{"compound": "gas-phase dissociative electron attachment e⁻ + Si(OH)(OtBu)2 → Si(OtBu)2 + OH⁻", "method": "ωB97M-V//ωB97X-D3(BJ)", "remark": "not checked against measurements", "thermochemical threshold energy at 0 K [eV]": 1.57}
{"compound": "dissociative electron capture by Ir(PF3) in the gas phase to form Ir⁻ and PF3", "method": "r2SCAN-D4//ωB97X-D3(BJ)", "remark": "not checked against measurements", "thermochemical threshold energy at 0 K [eV]": 1.24}
{"compound": "gas-phase dissociative ionization e⁻ + AlMe2(NH3) → AlMe(NH3) + CH3⁺ + 2 e⁻", "method": "B2GP-PLYP-D3(BJ)//ωB97X-D3(BJ)", "remark": "not checked against measurements", "thermochemical threshold energy at 0 K [eV]": 12.05}
{"compound": "the gas-phase dissociative ionization e⁻ + GaHMe → GaMe⁺ + H + 2 e⁻", "method": "r2SCAN-D4//ωB97X-D3(BJ)", "remark": "not checked against measurements", "thermochemical threshold energy at 0 K [eV]": 9.48}
{"compound": "gas-phase dissociative electron attachment e⁻ + Si(CH2Ph)F3 → SiF3⁻ + CH2Ph", "method": "ωB97M-V//ωB97X-D3(BJ)", "remark": "not checked against measurements", "thermochemical threshold energy at 0 K [eV]": 1.29}
{"compound": "gas-phase ion-pair formation e⁻ + Si(OEt)2 → Si(OEt)⁺ + OEt⁻ + e⁻", "method": "PBE0-D3(BJ)//ωB97X-D3(BJ)", "remark": "not checked against measurements", "thermochemical threshold energy at 0 K [eV]": 9.26}
{"compound": "gas-phase dissociative ionization e⁻ + Rh(EtCp)(C2H4)2 → Rh(EtCp)(C2H4)⁺ + C2H4 + 2 e⁻", "method": "r2SCAN-D4//ωB97X-D3(BJ)", "remark": "not checked against measurements", "thermochemical threshold energy at 0 K [eV]": 8.19}
{"compound": "gas-phase dissociative electron attachment e⁻ + ZnCl(iPr-amd) → ZnCl⁻ + iPr-amd", "system": "iPr-amd: N,N'-diisopropylacetamidinato", "method": "r2SCAN-D4//ωB97X-D3(BJ)", "remark": "not checked against measurements", "thermochemical threshold energy at 0 K [eV]": 1.57}